compound  system  theory  remark  result
gaseous IrF4⁻  triplet, anion of: iridium tetrafluoride  ωB97X-D3(BJ)  -  Hirshfeld charge on the Ir atom 0.29 e; Hirshfeld charge on each F atom -0.32 e; Hirshfeld spin population on the Ir atom 1.60; Hirshfeld spin population on each F atom 0.10
gaseous Ir(O2CH)⁻  doublet, rearranged, anion of: (formato)iridium  ωB97X-D3(BJ)  a ground state's spin is unsure  Hirshfeld charge on the Ir atom -0.46 e; Hirshfeld spin population on the Ir atom 1.00